Within PBEsol, ordered In0.25Al0.75Sb (space group I-42m, #121) is found to have a min. optical phonon freq. at Γ (imag. as negative) of 52.17 cm^-1.
AlZnNiLa (space group R3m, #160) was studied in PET-OMat-S (machine-learned potential), where its C44 equals 28.31 GPa, its isotropic Poisson ratio (VRH) equals 0.322, its isotropic aggregate VP equals 4.269 km s⁻¹, its polycrystalline transverse sound velocity equals 2.188 km s⁻¹ and its Debye temperature ΘD from the average sound velocity equals 268.6 K.
Ga2ZnCuSr (space group I-4m2, #119) was studied in PBEsol, where its E_form equals -0.33 eV atom⁻¹.
Within PET-MAD-S 1.6 (machine-learned potential), ordered Ta0.75Nb0.25W (space group Cmmm, #65) is found to have an E_form of -0.07 eV atom⁻¹.
ZrHfSr2O6 (space group Cm, #8) was studied in r2SCAN (remark: doubtful), where its directionally averaged hole effective mass (harmonic mean) equals 3.048 m₀.
AuSr2Sb (space group P4/mmm, #123) was studied in LDA, where its E_form equals -0.88 eV atom⁻¹.
AlGa2NAs2 (space group P3m1, #156) was studied in r2SCAN, where its E_form equals -0.25 eV atom⁻¹.
Within r2SCAN, Cs4Mg2SnSi (space group Amm2) is found to have a directionally averaged hole effective mass (harmonic mean) of 0.946 m₀.
BiMg2S (space group R-3m, #166) was studied in HSE06, where its min. optical phonon freq. at Γ (imag. as negative) equals 90.63 cm^-1.
γ-CuTi-type AgTi (+1.6% [110] uniaxial strain) was studied in HSE06 (remark: without LO-TO splitting), where its highest optical phonon frequency at Γ equals 316 cm^-1.
Al4Co (space group I4/mmm, #139) (+3.38% shear deformation between [110] and [001]) was studied in PBEsol, where its electron-phonon interaction constant lambda equals 0.327 and its conduction-electron mean free path at 300 K equals 12.42 nm.
CuZr2Sb3 (space group P-4m2, #115) was studied in optB88-vdW, where its DOS within ~0.2 eV of EF equals 0.559 states/eV per atom.